AlBNP (P-6m2), -1.6% (0001) biaxial strain by PET-OMat-S+D3(BJ) (machine-learned potential) => volume 13.8 Å³ per atom
V2NbCN2 (Pm) by rVV10 => volume 10.6 Å³ per atom
Zn4ZrSb2As2 (P4/mmm), +1.5% (001) biaxial strain by PBEsol => volume 22.3 Å³ per atom
Ta3WC4 (P-1), C2/m-ordered, unlike-pair fraction 42% by r2SCAN => volume 11.0 Å³ per atom